First-principles data

According to DFT-PBEsol, a Co-on-Al substitution in tetragonal Al3Zr (No. 139) (D0_23-ordered, aluminum site at Wyckoff 4c) has a μ_Co of the defect atom (local, > 0 if aligned with the cell moment) of 0.86 μ_B.